Calculated properties

Crystal & System & Method & Remark & Result \\
\hline
an extra S atom in amorphous Ti37Al27C36 & in one cell, at the most stable site, with nearby atoms Al 2.32, Ti 2.34, Ti 2.40, Ti 2.52, Ti 2.59 Å away & DFT-r2SCAN & a most stable site has a host atom moved to another place, and a lower one may have been missed; a learned potential made the glass & vibrational frequency of S in the fixed host (lowest of three modes) 217 cm⁻¹; vibrational frequency of S in the fixed host (middle of three modes) 322 cm⁻¹; vibrational frequency of S in the fixed host (highest of three modes) 372 cm⁻¹ \\
additional S atom in a-TiSi & single-cell result, most stable binding site, local environment Ti 2.36, 2.39, 2.41, 2.43, 2.50 Å & DFT-r2SCAN & a most stable site has a host atom moved to another place, and a lower one may have been missed; a learned potential made the glass & vibrational frequency of S in the fixed host (lowest of three modes) 241 cm⁻¹; vibrational frequency of S in the fixed host (middle of three modes) 310 cm⁻¹; vibrational frequency of S in the fixed host (highest of three modes) 365 cm⁻¹ \\
adsorbed S on the stepped (321) face of Mo & S at 1.8 at./nm², strongest binding site & rev-vdW-DF2 & - & vibrational frequency of S in the fixed host (lowest of three modes) 150 cm⁻¹; vibrational frequency of S in the fixed host (middle of three modes) 243 cm⁻¹; vibrational frequency of S in the fixed host (highest of three modes) 273 cm⁻¹ \\
Rh(100) with S at the transition state for inward diffusion & S coverage 1.7 nm⁻², path between the lowest-energy surface site and the lowest-energy site at 2.15–4.3 Å depth & rev-vdW-DF2 & the saddle leads to a state with a displaced host atom & vibrational frequency of S in the fixed host (lower of two modes across the path) 253 cm⁻¹; vibrational frequency of S in the fixed host (higher of two modes across the path) 304 cm⁻¹ \\